DFT results

| compound | space group | theory | intralayer electron effective mass [m₀] | m<sub>e</sub>* (DOS) [m₀] | effective density of states for electrons at T = 300 K [cm⁻³] | splitting between the lowest and second-lowest conduction bands [eV] | effective hole mass [m₀] | in-plane hole effective mass [m₀] |
|---|---|---|---|---|---|---|---|---|
| LiCuCl4 | P21/c | r2SCAN+rVV10 | 2.0 | 2.1 | 7.8e+19 | 0.31 | 3.8 | 4.9 |